B2GP-PLYP-D3(BJ)//ωB97X-D3(BJ) predicts that dissociative ionization of gas-phase GeH2Cl2 by electron impact to give GeHCl2⁺ + H + 2e⁻ (remark: not checked against measurements) has a thermodynamic threshold energy at 0 K of 11.50 eV.
PBE0-D3(BJ)//ωB97X-D3(BJ) predicts that the electron-induced dipolar dissociation of gaseous PCl2(NCO) into PCl2⁺ and NCO⁻ (remark: not checked against measurements) has a thermodynamic threshold energy at 0 K of 8.81 eV.
ωB97M-V//ωB97X-D3(BJ) gives the gas-phase ion-pair formation e⁻ + SnCl2(NEt2) → SnCl2⁻ + NEt2⁺ (rearranged) + e⁻ (remark: not checked against measurements) a thermodynamic threshold energy at 0 K of 4.54 eV.
ωB97M-V//ωB97X-D3(BJ) gives the reaction GeClI3(g) + e⁻ → GeClI2(g) + I⁻(g) (remark: not checked against measurements) a thermodynamic threshold energy at 0 K of -0.67 eV.
B2GP-PLYP-D3(BJ)//ωB97X-D3(BJ) predicts that the dissociative attachment process e + IrO2Cl → Cl + IrO2⁻ in the gas phase (remark: not checked against measurements) has a thermodynamic threshold energy at 0 K of 0.11 eV.
ωB97M-V//ωB97X-D3(BJ) gives the gas-phase dissociative ionization e⁻ + SiMe2(OEt) → SiMe(OEt) + CH3⁺ + 2 e⁻ (remark: not checked against measurements) a thermodynamic threshold energy at 0 K of 11.81 eV.
CCSD(T)//ωB97X-D3(BJ) predicts that the gas-phase ion-pair formation e⁻ + BH2(tBu) → BH(tBu)⁺ (rearranged) + H⁻ + e⁻ (remark: not checked against measurements) has a thermodynamic threshold energy at 0 K of 9.72 eV.
B2GP-PLYP-D3(BJ)//ωB97X-D3(BJ) predicts that the gas-phase ion-pair formation e⁻ + IrH(PF3) → IrH⁺ + PF3⁻ + e⁻ (remark: not checked against measurements; includes a large, rough spin-orbit shift) has a thermodynamic threshold energy at 0 K of 11.71 eV.